Computed values

Calculations on monoclinic LiNbO<sub>3</sub> (C2/m, No. 12) with SevenNet-l3i5 (machine-learned potential) yield a ΔE relative to R3c of 40.21 meV atom⁻¹.
With LAK, we obtain for cubic BiScO<sub>3</sub> (Pm-3m, No. 221) (remark: doubtful: it includes the strain energy of another functional's geometry) a ΔE relative to R3c of 341.3 meV atom⁻¹.
Calculations on orthorhombic LiTaO<sub>3</sub> (Cmcm, No. 63) with DFT (PBEsol) yield a ΔE relative to R3c of 185.8 meV atom⁻¹.
With DFT (PBE), we obtain for rhombohedral BiFeO<sub>3</sub> (R3m, No. 160) (remark: doubtful: it includes the strain energy of another functional's geometry) a ΔE relative to R3c of 23.93 meV atom⁻¹.